First-principles data

compound; space group; system; method; remark; result
a-SiO2 with a surface OH coverage of 4.1 per nm²; -; "reaction O-[C3H9Si]* + Ru(dmpd)2 → O-Ru(dmpd)* + [C3H9Si]dmpd (Ru(dmpd)2 = bis(2,4-dimethylpentadienyl)ruthenium) at a full inhibitor layer of (dimethylamino)trimethylsilane (bound by SiMe3(NMe2) + H* → SiC3H9* + C2H7N; 2.8 per nm²), less one molecule per cell,, 1.45 nm² supercell"; optB88-vdW//r²SCAN+rVV10; "not checked against measurements; from a constrained structure, not a true saddle; one patch of a glass that a learned potential made; the slab has a lower form"; "saddle-point energy relative to the isolated reactants 1.85 eV; barrier height measured from the adsorbed state 2.87 eV"
C (carbon); Fd-3m, No. 227; F on a lattice site, 1 × 10²⁰ cm⁻³ neutral defects, each with 1 unpaired spin; HSE06 (partly with r²SCAN force constants) + T-matrix and Boltzmann transport; "the same calculation in r2SCAN missed its lab check; leaves out scattering by the defect's spin or reorientation; from a small supercell, whose images affect the defect strongly"; "200 K lattice thermal conductivity 1440 W/m-K; 400 K lattice thermal conductivity 564 W/m-K; 600 K lattice thermal conductivity 464 W/m-K"
O_Sn defect in a free-standing SnO monolayer; -; -; rev-vdW-DF2; -; equilibrium charge state at midgap -1 e
an isolated pair of neutral He and Ne atoms; -; lowest electronic state found, relative to the separate atoms; scalar-relativistic CCSD(T); the same calculation in r2SCAN missed its lab check on noble gases' repulsion below 80 eV; "interaction energy at a separation of 1.2 Å 4.497 eV; interaction energy at a separation of 1.3 Å 2.927 eV; interaction energy at a separation of 1.4 Å 1.896 eV; interaction energy at a separation of 1.5 Å 1.222 eV; interaction energy at a separation of 1.6 Å 0.784 eV; interaction energy at a separation of 1.8 Å 0.317 eV"
aqueous reaction Si(NH2)2NH(SiH2NH) (ring cluster model of silicon nitride) + H3O⁺ with acid hydrolysis of the Si–N bond at Si(NH2)2-NH; -; with 3 extra explicit water molecules and 1 M etchant, via an associative route; LC-ωPBE-D3(BJ)/SMD//B3LYP-D4; "this method missed its lab check; in ωB97M-V/SMD it lies below a neighboring minimum, so is no barrier from that side"; "Gibbs free energy change from the isolated reactants to the second transition state (hydrogen transfer) at 25 °C -14.0 kJ/mol; ΔG(separated reactants → TS3) at 25 °C with 2 H transfers in TS3 -16.4 kJ/mol"
bare Cu(111) surface; -; "reaction MoCp2H2 → C10H11Mo* + H* (by C-H scission; MoCp2H2 = bis(cyclopentadienyl)dihydridomolybdenum), 0.88 nm² supercell"; r²SCAN+rVV10; -; "d_TS(C–H) of the bond cleaved in the reaction 1.53 angstrom; lower bound on the imaginary frequency along the reaction coordinate at the transition state 1016 cm^-1"
gas-phase reaction CH2CHCHCO → CH2CHCH + CO; -; -; a collision-limit estimate on PBE0-D3(BJ) with Lindemann falloff; "not checked against measurements; a species has a lower, rearranged form; the products need a change of spin"; common logarithm of an upper bound to k in s⁻¹ at 300 °C, N2 bath gas at 100 Pa -8.8
2H-WSe2; P63/mmc; Ti on W's site, in the growth that favours it most, with chemical potentials relative to the elements of -3.93 eV for Ti and -1.83 eV for W; r²SCAN+rVV10 with HSE06 band edges; "a lower state may be missing; the defect may not keep this charge in a larger cell; not checked against measurements"; formation energy at the VBM for charge state +1 1.43 eV
HCO adsorbed on the Mo(110) surface at an ethylbenzene precoverage of 1.7 nm⁻²; -; 1.75 nm² cell, PhEt: ethylbenzene; rev-vdW-DF2; the search may have missed a lower arrangement of the layer; "closest C(ads)–Mo(surf) contact 2.14 angstrom; closest O(ads)–Mo(surf) contact 2.08 angstrom; internal C-H bond length of the adsorbate 1.10 angstrom; internal C-O bond length of the adsorbate 1.43 angstrom"
zinc blende Zn0.67Mg0.33O with Y on 4.17% of the cation sites and compensating vacancies on 2.08% of the cation sites; -; stress-free, one quasi-random Zn29Mg16Y2O48 cell; r2SCAN; not checked against measurements; energy relative to the wurtzite phase 44.5 meV per formula unit
wurtzite AlN alloyed with Lu at 50% of the cation sites; -; zero pressure, one Al24Lu24N48 SQS; LDA; the same calculation in r2SCAN+rVV10 missed its lab check; thickness coupling coefficient kt² 30.2 %
strontium- and tin-codoped wurtzite AlN, with 8.33% and 8.33% of cation sites occupied, respectively; -; zero pressure, one Al40Sr4Sn4N48 SQS; r2SCAN; -; c-axis longitudinal acoustic velocity with piezoelectric stiffening 9.21 km/s
a-Al2O3 with a surface OH coverage of 7.2 per nm²; -; "MoCl5 adsorbed on a full inhibitor layer of methanesulfonic acid (bound by MeSO3H + OH* → CH3SO3* + H2O; 3.6 per nm²), less one molecule per cell,, surface cell area 1.11 nm², p = 10 Pa"; transition-state theory on optB88-vdW//r²SCAN+rVV10; "not checked against measurements; one patch of a glass that a learned potential made; the adsorbed precursor has a lower state, perhaps behind a barrier; the slab has a lower form; with estimated vibrations"; log10 of the equilibrium site occupancy (fraction of sites) by the intact molecule at 400 °C, neglecting reactions -4.3
gaseous AlCl2(NHMe); -; name: dichloro(methylamido)aluminium; CCSD(T)//ωB97X-D3(BJ); not checked against measurements; "adiabatic ionization energy (AIE) 9.07 eV; EA (adiabatic) 0.62 eV; E(neutral) − E(anion) at the anion's equilibrium geometry 1.75 eV"
step from cyclo[C(C(C)(CH2))CH(O)CHC(C)CHCH]* and O* (initial state) to cyclo[C(C(C)(CH2))CH(O)CC(C)CHCH]* and OH* (final state) on the Ru(0001) facet; -; -; r²SCAN+rVV10//rev-vdW-DF2; the same calculation in rev-vdW-DF2 missed its lab check; E_a relative to separately adsorbed reactants 2.31 eV
gaseous TiCl3(OtBu); -; name: (tert-butoxo)trichlorotitanium; ωB97M-V//ωB97X-D3(BJ); -; "O 2p weight in the hole orbital created by vertical ionization 38 %; Cl 3p weight in the hole orbital created by vertical ionization 33 %; C 2p weight in the hole orbital created by vertical ionization 22 %; RMS radius of the orbital vacated by vertical ionization 2.3 angstrom"
aqueous-phase Si-N cleavage by HF + H3PO4 in SiF3-N(SiH3)2 (SiN cluster model); -; 3 extra explicit H2O, [preassociated etchant] = 1 M, associative alternative to the lowest-energy path found; PBE0-D3(BJ)/SMD//B3LYP-D4; "this method missed its lab check; ωB97M-V's Si-N barriers are far below those from measured etch rates"; largest free energy barrier at 25 °C measured from the reactants or any preceding minimum 50.1 kJ/mol
β-Si3N4(0001) with 6.0 × 10¹⁴ OH/cm² and 6.0 × 10¹⁴ NH/cm²; -; etch step (*N)2(*NH)Si(OH) + HF(g) → (*N)(*NH)SiF(OH) + *NH (HF breaking the Si-N back bond (to *N)), 1.50 nm² surface cell; r²SCAN+rVV10; "this method missed its lab check on barriers; the surface is metastable, as it has a lower form"; "barrier height ΔE‡ above the adsorbed pre-reaction complex 1.22 eV; ΔE_TS vs. isolated reactants 0.67 eV; activation energy of the reverse reaction 0.82 eV"
hydroxylated MgO(111), with 13.1 bridging OH per nm²; -; "surface O atom (bonded to H and 3 Mg, and to O of the adsorbate; donating 2 H bonds to O; 0.2 Å above the adsorbate-free surface's top heavy atom) beside adsorbed atomic O, coverage 1.09 per nm²"; HSE06 ΔSCF on r²SCAN+rVV10 geometries; "at best metastable, as a reacted form is lower; less sure, as electrons probably drifted into a level that the hole pulls down"; "O 1s core ionization energy (relative to the vacuum level of the surface with no adsorbate, calibrated using one experimental peak) 536.41 eV; oxygen 1s core-electron binding energy shift (ΔCEBE) from the same level in the substrate 4.33 eV"
AlF2* → AlF* + F* on the Al-terminated Al3Ta(110) surface; -; -; RPBE//rev-vdW-DF2; -; activation energy from the adsorbed reactant 0.67 eV
Ta (tantalum); Im-3m, No. 229; -; PBEsol + non-self-consistent spin-orbit coupling on rescaled r²SCAN geometries; not checked against measurements; bulk Sharvin conductance per unit area in the [111] direction at 300 K 1.81 ×10¹⁵ S/m²
gas-phase reaction MoI4 + H2 → MoHI3 + HI; -; -; ωB97M(2)//PBE0-D3(BJ); not checked against measurements; ΔH(298 K) of reaction 133.3 kJ/mol
ZrSi2 (zirconium disilicide); Cmcm, No. 63; V_ZrV_Si; PBEsol + transition-state theory with r²SCAN vibrations; "the same calculation in r2SCAN missed its lab check on diffusion in compounds; a lower path may exist"; log10 of the defect diffusion coefficient along the a axis in cm²/s at 300 °C -20.6
gaseous SnCl3(NH2); -; name: amidotrichlorotin; CCSD(T)//ωB97X-D3(BJ); not checked against measurements; "ionisation energy (vertical) 10.77 eV; adiabatic ionization energy (AIE) 9.76 eV; VEA 0.63 eV; EA (adiabatic) 1.94 eV; E(neutral) − E(anion) at the anion's equilibrium geometry 3.49 eV"
O-covered Ir(111) (1.0 O atoms per nm² on the terrace); -; etch step *IrO2 + *O → IrO3(g) (the Ir is an adatom, and takes O from the terrace), 1.02 nm² surface cell; rev-vdW-DF2//r²SCAN+rVV10; "not checked against measurements; the open-shell product is less sure"; "ΔE_rxn including desorption of the products 3.66 eV; desorption energy (E_des) of the gas-phase product 2.75 eV"
gaseous PtF5; -; name: platinum pentafluoride; ωB97M-V//ωB97X-D3(BJ); "not checked against measurements; far from the other functionals; probably too low, as the hole spreads too widely"; ionisation energy (vertical) 13.45 eV
wurtzite ZnO; P63mc; Ca on Zn's site, neutral; PBEsol; -; "Ca–O interatomic distance (3 closest O neighbours) 2.17 angstrom; spring constant along the Ca–O axis for each of the 3 nearest O atoms 7.0 eV/Å²; d(Ca–O) for the 4th nearest O atom 2.20 angstrom; k_stretch(Ca–O) for the 4th nearest O 6.0 eV/Å²"
Ge (germanium); -; complex formed by an O interstitial and N on a lattice site, at the measured lattice, charge +1, atom: Ge with 1 O at 1.76 Å, 1 N at 2.04 Å and 2 Ge at 2.51 Å, 1.8 Å from the defect; r2SCAN; -; "ground-state Bader charge of Ge 0.96 e; shift in the QTAIM atomic charge of Ge from its value in the defect-free crystal 0.96 e"
interstitial O in amorphous In-Ga-Zn oxide (In:Ga:Zn = 1:1:2); -; at a site where it rests at charge 0 as a peroxide ion, with O bonded to Ga at 1.93 Å, In at 2.19 Å, and O bonded to In at 2.07 Å, Zn at 2.20 Å; HSE06; "a learned potential made the glass; not checked against measurements, and a related check on crystals missed; a single hole may be bound too weakly; one site in one model"; effective correlation energy U -0.49 eV
perovskite SrTiO3 with 1 Zn and 2 Ta both substituting for Ti per 8 formula units; -; most favorable arrangement found, cell and ions relaxed, space group P1, referred to pseudo-cubic axes a ≤ b ≤ c; PBEsol on r²SCAN+rVV10 geometries; "this method missed its lab check; its symmetry isn't settled"; "ε_∞,aa 5.60; optical dielectric constant along the b axis 5.60; optical-frequency dielectric constant for E ∥ c 5.49"
Al3Zr; I4/mmm; Si on Zr's site, D023 structure; PBEsol; not checked against measurements; "formation energy relative to the most stable Si site in the extreme Al-rich limit, where a native defect has zero formation energy 0.19 eV; formation energy relative to the most stable Si site in the extreme Zr-rich limit, where a native defect has zero formation energy 3.66 eV; formation energy relative to the most stable Si site, at the midpoint of the chemical potential range 1.92 eV"
the gas-phase dissociative ionization e⁻ + GeCl(NMe2) → GeCl⁺ + NMe2 + 2 e⁻; -; -; r²SCAN-D4//ωB97X-D3(BJ); not checked against measurements; E_th (thermochemical, 0 K) 10.65 eV